Crystal	Symmetry	System	Method	Remark	Reorganization energy in charge state 0, from the optimized geometry of charge state -1 [eV]	S (q = 0, from the q = -1 geometry)	ħΩ (charge 0, 0/-1 configuration coordinate) [meV]	Reorganization energy in charge state -1, from the optimized geometry of charge state 0 [eV]	S (q = -1, from the q = 0 geometry)	ħΩ (charge -1, 0/-1 configuration coordinate) [meV]
HfO₂	Pca2₁	oxygen-site vacancy (VO), O site surrounded by 4 Hf atoms averaging 2.18 Å away, m_tot(q = 0) = 0 μB, m_tot(q = -1) = 1 μB	DD-r2SCAN	such values missed their lab check	0.91	27	27	0.81	24	26